First-principles data

Crystal & System & Method & Remark & Result \\
\hline
gaseous GeCl(OH) & name: chloro(hydroxo)germanium & ωB97X-D3(BJ) & - & Hirshfeld charge on the Ge atom 0.40 e; Hirshfeld charge on the Cl atom -0.23 e; Hirshfeld charge on the hydroxo ligand -0.17 e \\
free-standing (112) slab of tetragonal (P42/nmc) HfO2 with 8 cation layers & indexed with a = 3.6 Å, b = 3.6 Å, c = 5.2 Å, coverage of 1 HCl per 36 Å² on each surface & PBEsol on r2SCAN+rVV10 geometries & not checked against measurements & energy of the crystal that it was cut from relative to the bulk monoclinic (P21/c) phase 134.8 meV per cation \\
reaction NH3* + O* → NH2* + OH* on Rh(111) precovered with 9.9 O per nm² & cell cross-section 1.01 nm^2 & RPBE//rev-vdW-DF2 & the layer rearranges into a higher form than its reference, and a lower one may exist; the search may have missed a lower arrangement of the layer & activation barrier from the separately adsorbed reactants 1.35 eV; reverse activation barrier from the separately adsorbed products 0.57 eV; energy of the transition state less that on the clean surface, both relative to the gas 1.83 eV \\
amorphous indium gallium zinc oxide with an atomic ratio of In:Ga:Zn = 2:3:1 & O atom (bonded to 1 In, 2 Ga and 1 Zn; to 2 Ga and 1 Zn without the defect; 3.12 Å from the defect) at an O vacancy (charge +2; the missing O was bonded to 2 Ga and 1 Zn; nearest metals Zn at 1.6 Å, Ga at 2.4 Å, Ga at 2.7 Å, Zn at 3.5 Å and Ga at 3.5 Å) & HSE06 on r2SCAN geometries & such values missed their lab check; a learned potential made the glass & quadrupole coupling C_Q of ¹⁷O 3.32 MHz \\